Calculations on a film of AlN(10-10) [P6₃mc] on Cu(100) [Fm-3m] with r²SCAN+rVV10 (remark: this method missed its lab check) yield a static permittivity of the film's bulk crystal along the normal of 7.74 and an electronic permittivity of the film's bulk crystal along the normal of 4.19.
Calculations on a film of GeSe(100) [Pnma] on MgO(100) [Fm-3m] with r²SCAN+rVV10 yield a work of separation of 0.46 J/m², a shortest distance across of 3.00 Å and an interface dipole of 0.02 eV.
Calculations on the TiN(001)/Li₃PO₄(010) (lithiophosphate type) interface with r²SCAN+rVV10 yield a spacing of 2.37 Å.
With r²SCAN with HSE06 band edges, we obtain for the HfAl₃/InGaAs₂(001) interface (remark: this method failed its lab check) an electron barrier of -0.35 eV and a hole barrier of 0.87 eV.
Calculations on a film of Zn(0001) [P6₃/mmc] on ScSi(111) [Cmcm] with r²SCAN+rVV10 yield a work of separation of 1.51 J/m², a shortest distance across of 2.41 Å and a contact potential of 0.16 eV.
Calculations on InN(10-10) [P6₃mc] covered by Ca₂ZnN₂(001) [I4/mmm] with r²SCAN+rVV10 with HSE06 band edges yield a valence offset (film less substrate) of 0.98 eV and a conduction offset (film less substrate) of 1.89 eV.
Calculations on a film of ZnSe(111)A [F-43m] on Bi₂Se₃(0001) [R-3m] with r²SCAN+rVV10 yield a work of separation of 0.38 J/m², a shortest distance across of 2.79 Å and an interface dipole of 0.37 eV.
With r²SCAN+rVV10 with HSE06 band edges, we obtain for GaAs(110) [F-43m] covered by AlP(110) [F-43m] a valence offset (film less substrate) of -1.29 eV and a conduction offset (film less substrate) of -0.34 eV.